Simulation summary

Formula & Space group & Functional & Density of states within about 0.2 eV of the Fermi level [states/eV per atom] & Shear modulus (Hill average) [GPa] & Young's modulus (Hill average) [GPa] & Elastic constant C11 [GPa] & Elastic constant C12 [GPa] & Elastic constant C13 [GPa] \\
\hline
CaMg₆La & P6̄m2, no. 187 & GGA-PBEsol & 0.878 & 6.67 & 18.77 & 40.77 & 38.27 & 17.81 \\